DFT results

MnCrN2 (space group P4/mmm) was studied in DFT-r2SCAN, where its total magnetic moment per atom equals 0.00 Bohr magnetons per atom. Li2GaGeO3N (space group P21) was studied in DFT-HSE06, where its total magnetic moment per atom equals 0.00 Bohr magnetons per atom. Within PBE0, Sr2SF2 (space group #164) is found to have a total magnetic moment per atom of 0.00 Bohr magnetons per atom. CuAlS2 (space group Pmc21) was studied in DFT-HSE06, where its total magnetic moment per atom equals 0.00 Bohr magnetons per atom. Within DFT-r2SCAN, Li3Ge (space group #193) is found to have a total magnetic moment per atom of 0.00 Bohr magnetons per atom. Within DFT-r2SCAN, MnFe2Pt (space group P4/mmm) is found to have a total magnetic moment per atom of 2.56 Bohr magnetons per atom. Within r2SCAN+rVV10, BaSbSe2F (space group #4) is found to have a total magnetic moment per atom of 0.00 Bohr magnetons per atom. Within r2SCAN+rVV10, NOF6B (space group #5) is found to have a total magnetic moment per atom of 0.00 Bohr magnetons per atom. Within r2SCAN+rVV10, Sn2Ta5Ge (space group #63) is found to have a total magnetic moment per atom of 0.00 Bohr magnetons per atom. GaBiO3 (space group #8) was studied in DFT-r2SCAN, where its total magnetic moment per atom equals 0.00 Bohr magnetons per atom. Cd3ZnGe2Te4Se2 (space group R3m) was studied in r2SCAN+rVV10, where its total magnetic moment per atom equals 0.00 Bohr magnetons per atom. Within DFT-r2SCAN, Pd3Se2 (space group #155) is found to have a total magnetic moment per atom of 0.00 Bohr magnetons per atom. Within r2SCAN+rVV10, BeSiN2 (space group Pmc21) is found to have a total magnetic moment per atom of 0.00 Bohr magnetons per atom. Within MS2, Sn4O2IBrF2 (space group #53) is found to have a total magnetic moment per atom of 0.00 Bohr magnetons per atom. Pt3MnO8 (space group #26) was studied in DFT-HSE06 (remark: the magnetic order is undecided), where its total magnetic moment per atom equals 0.00 Bohr magnetons per atom. Within DFT-r2SCAN, ZrHfHgSrO6 (space group #7) is found to have a total magnetic moment per atom of 0.00 Bohr magnetons per atom. wolframite-type MnMoO4 (space group P2/c) was studied in r2SCAN+U, where its total magnetic moment per atom equals 0.00 Bohr magnetons per atom. Within DFT-r2SCAN, ZrAsTe (space group #71) is found to have a total magnetic moment per atom of 0.00 Bohr magnetons per atom. MgO2 (space group Pa-3) was studied in r2SCAN+U, where its total magnetic moment per atom equals 0.00 Bohr magnetons per atom. Within DFT-r2SCAN, PdZn4O5 (space group #131) is found to have a total magnetic moment per atom of 0.00 Bohr magnetons per atom. Within r2SCAN+U, NaMoO2 (space group P63mc) is found to have a total magnetic moment per atom of 0.00 Bohr magnetons per atom. Al2Ca3Sb4 (space group #58) was studied in DFT-r2SCAN, where its total magnetic moment per atom equals 0.00 Bohr magnetons per atom. Na3TlF6 (space group R3) was studied in r2SCAN+rVV10, where its total magnetic moment per atom equals 0.00 Bohr magnetons per atom. olivine-type Mg2GeS4 was studied in DFT-r2SCAN, where its total magnetic moment per atom equals 0.00 Bohr magnetons per atom. Zn5As2S10 (space group #21) was studied in DFT-r2SCAN, where its total magnetic moment per atom equals 0.00 Bohr magnetons per atom. Within r2SCAN+U, MgCrV(PO4)2F2 (space group P-1) is found to have a total magnetic moment per atom of 0.00 Bohr magnetons per atom. SnBrF (space group P21) was studied in DFT-r2SCAN, where its total magnetic moment per atom equals 0.00 Bohr magnetons per atom. Within DFT-r2SCAN, NdAc3Be4O10 (space group P1) (remark: 4f moments left out) is found to have a total magnetic moment per atom of 0.00 Bohr magnetons per atom. Within DFT-r2SCAN, ReW2Ti (space group #51) is found to have a total magnetic moment per atom of 0.00 Bohr magnetons per atom. PtIr2Hf2ScSb3 (space group #156) was studied in DFT-r2SCAN, where its total magnetic moment per atom equals 0.00 Bohr magnetons per atom. Sn2ZnCdCs4 (space group #84) was studied in r2SCAN+rVV10, where its total magnetic moment per atom equals 0.00 Bohr magnetons per atom. Nb2Ta4Ba5CsO18 (space group #187) was studied in DFT-r2SCAN, where its total magnetic moment per atom equals 0.00 Bohr magnetons per atom.